[G0W0@r2SCAN, before the exciton] ordered Cd0.75Zn0.25Te in P-43m, No. 215: calculated G₀W₀ quasiparticle gap (excitonic effects neglected) = 1.89 eV
[G0W0@r2SCAN, before the exciton] Ag2F6GaLi in P21/c, No. 14: calculated G₀W₀ quasiparticle gap (excitonic effects neglected) = 5.71 eV
[G0W0@r2SCAN, before the exciton] O4PbSe in C2/c, No. 15: calculated G₀W₀ quasiparticle gap (excitonic effects neglected) = 5.27 eV
[G0W0@r2SCAN, before the exciton] Mg5O36PtV12 in P-1, No. 2: calculated G₀W₀ quasiparticle gap (excitonic effects neglected) = 2.14 eV
[G0W0@r2SCAN, before the exciton] BBr7F4GaRb7 in R3m, No. 160: calculated G₀W₀ quasiparticle gap (excitonic effects neglected) = 6.56 eV
[G0W0@r2SCAN, before the exciton] Al2CaO6Th in Pmma, No. 51: calculated G₀W₀ quasiparticle gap (excitonic effects neglected) = 6.98 eV
[G0W0@r2SCAN, before the exciton] Ba2S4Sn in P21/c, No. 14: calculated G₀W₀ quasiparticle gap (excitonic effects neglected) = 3.57 eV
[G0W0@r2SCAN, before the exciton] O5TaV in Pnma, No. 62: calculated G₀W₀ quasiparticle gap (excitonic effects neglected) = 4.01 eV
[G0W0@r2SCAN, before the exciton] CsK3SeS in R-3m: calculated G₀W₀ quasiparticle gap (excitonic effects neglected) = 3.80 eV
[G0W0@r2SCAN, before the exciton] YScO3 in Pnma: calculated G₀W₀ quasiparticle gap (excitonic effects neglected) = 7.12 eV
[G0W0@r2SCAN, before the exciton] Ruddlesden-Popper Sr2TiO4 in I4/mmm: calculated G₀W₀ quasiparticle gap (excitonic effects neglected) = 4.01 eV
[G0W0@r2SCAN, before the exciton] CaB4O7 in Pmn21: calculated G₀W₀ quasiparticle gap (excitonic effects neglected) = 10.65 eV
[G0W0@r2SCAN, before the exciton] O36Sr11Tl2Zn23 in P1, No. 1: calculated G₀W₀ quasiparticle gap (excitonic effects neglected) = 2.75 eV
[G0W0@r2SCAN, before the exciton] Al2Ga4O7 in Cmc21, No. 36: calculated G₀W₀ quasiparticle gap (excitonic effects neglected) = 5.14 eV
[G0W0@r2SCAN, before the exciton] Al5Si4C4N5 in P3m1: calculated G₀W₀ quasiparticle gap (excitonic effects neglected) = 1.54 eV
[G0W0@r2SCAN, before the exciton] Na5NdO4 in Immm, No. 71 (remark: 4f levels left out): calculated G₀W₀ quasiparticle gap (excitonic effects neglected) = 4.27 eV
[G0W0@r2SCAN, before the exciton] MoO10TiV2 in P21, No. 4: calculated G₀W₀ quasiparticle gap (excitonic effects neglected) = 3.47 eV
[G0W0@r2SCAN, before the exciton] I5Pb2Rb in I4/mcm, No. 140: calculated G₀W₀ quasiparticle gap (excitonic effects neglected) = 3.31 eV
[G0W0@r2SCAN, before the exciton] Al4Sb3As in P-43m: calculated G₀W₀ quasiparticle gap (excitonic effects neglected) = 1.70 eV
[G0W0@r2SCAN, before the exciton] Cl4K2Sn in Cc, No. 9: calculated G₀W₀ quasiparticle gap (excitonic effects neglected) = 6.25 eV